{"compound": "rhombohedral ScNb", "space_group": "R3̄m", "method": "DFT (LDA)", "remark": "doubtful: it includes the strain energy of another functional's geometry", "enthalpy of formation [eV atom⁻¹]": 0.2}
{"compound": "tetragonal RbMg₂AsS", "space_group": "I4̄m2", "method": "PET-MAD-S 1.6 (machine-learned potential)", "enthalpy of formation [eV atom⁻¹]": -1.0}